DFT results

EuSmCo$_{10}$ (space group Pmmm) by PBE+U => length of lattice vector a 3.923 angstrom, b-axis length 5.013 angstrom, c-axis length 8.691 angstrom
Ir$_{3}$Ga (space group Pm$\bar{3}$m) by AM05 => ΔE$_{f}$ -0.04 eV atom⁻¹